First-principles data

PET-OMAD-S+D3(BJ) (machine-learned potential) run on tetragonal Ag2HgSnSe4 (I-42m) finished: ω_max(Γ) of the simulation cell = 229.1 cm^-1
PBEsol run on SrTa2O6 (Pbam) finished: ω_max(Γ) of the simulation cell = 858.0 cm^-1
PET-OMAD-S (machine-learned potential) run on triclinic SrPd2Sn2 (P-1) (remark: doubtful: the cells may differ in a second way, such as a distortion that only some of them made, so their differences needn't come from the stated change) finished: ω_max(Γ) of the simulation cell = 200.0 cm^-1
PBEsol run on orthorhombic CsPbCl3 (caesium lead chloride) (Cmcm) finished: ω_max(Γ) of the simulation cell = 227.8 cm^-1
PET-MAD-S 1.6 (machine-learned potential) run on orthorhombic TiSi (titanium monosilicide) (Cmcm) finished: ω_max(Γ) of the simulation cell = 449.5 cm^-1
PBEsol run on orthorhombic Be4TeO3 (Amm2) finished: ω_max(Γ) of the simulation cell = 897.2 cm^-1
PBEsol run on half-Heusler CuMgSb finished: ω_max(Γ) of the simulation cell = 235.8 cm^-1
PBEsol run on orthorhombic HfS2 (hafnium(IV) sulfide) (Pbcn) finished: ω_max(Γ) of the simulation cell = 400.8 cm^-1
PET-MAD-S 1.6 (machine-learned potential) run on Pb3GeTe8 (P422) finished: ω_max(Γ) of the simulation cell = 168.5 cm^-1
PET-MAD-S 1.6 (machine-learned potential) run on monoclinic LaZnIn2 (C2/m) finished: ω_max(Γ) of the simulation cell = 148.1 cm^-1
PET-OMAD-S (machine-learned potential) run on orthorhombic CaMgInZn2 (F222) finished: ω_max(Γ) of the simulation cell = 250.9 cm^-1, ΔE_mix vs. I4/mmm CaMg2Zn2 and I4/mmm CaIn2Zn2 = -38.68 meV/atom
HSE06+D3 run on 1T-calcium diiodide finished: ω_max(Γ) of the simulation cell = 203.0 cm^-1
PBEsol run on NaLiBeS2 (Ima2) finished: ω_max(Γ) of the simulation cell = 605.4 cm^-1
PBEsol run on orthorhombic NaLi2Bi (Immm) (remark: doubtful: two programs disagree under PBEsol) finished: ω_max(Γ) of the simulation cell = 361.1 cm^-1
PBEsol run on tetragonal MgAu2S4 (I41/a) finished: ω_max(Γ) of the simulation cell = 373.8 cm^-1
r2SCAN run on monoclinic Ba3MgCd2O6 (C2) finished: ω_max(Γ) of the simulation cell = 598.1 cm^-1, ΔE_mix vs. P3121 BaMgO2 and P3121 BaCdO2 = 0.963 meV/atom
rVV10 run on monoclinic ordered Hf0.5Zr0.5S2 (P2/m) finished: ω_max(Γ) of the simulation cell = 325.0 cm^-1, ΔE_mix vs. R-3m HfS2 and R-3m ZrS2 = 0.615 meV/atom
r2SCAN run on Zn3HgS4 (Amm2) finished: ω_max(Γ) of the simulation cell = 343.6 cm^-1, ΔE_mix vs. P42/mnm ZnS and P42/mnm HgS = 23.36 meV/atom
r2SCAN run on tetragonal Ac2SeSBr2 (P-4m2) finished: ω_max(Γ) of the simulation cell = 233.2 cm^-1, ΔE_mix vs. P4/nmm AcSBr and P4/nmm AcSeBr = 10.59 meV/atom
rVV10 run on orthorhombic ordered HgBr0.25Cl1.25I0.5 (Fmm2) finished: ω_max(Γ) of the simulation cell = 236.4 cm^-1
SevenNet-0 (machine-learned potential) run on rhombohedral SrAuO2 (R-3m) finished: ω_max(Γ) of the simulation cell = 564.3 cm^-1
PBEsol run on monoclinic TlInBi2O8 (C2/m) finished: ω_max(Γ) of the simulation cell = 646.5 cm^-1
PBE0+SOC run on orthorhombic Ag2Bi2SeSF4 (Amm2) finished: ω_max(Γ) of the simulation cell = 387.3 cm^-1
PET-OMat-S (machine-learned potential) run on monoclinic Y2AlN (C2/m) finished: ω_max(Γ) of the simulation cell = 401.6 cm^-1